Simulation summary

NiAg6 (I4/mmm) by PET-OMat-S (machine-learned potential) -> V/N 16.7 Å^3/atom
Ru2As3P (Pm), +1.2% biaxial strain in the (001) plane by HSE06 hybrid DFT -> calculated minimum direct energy gap 1.488 eV, E_strained − E_unstrained 5.778 meV/atom, avg. in-plane stress (+ = tension) 4.923 GPa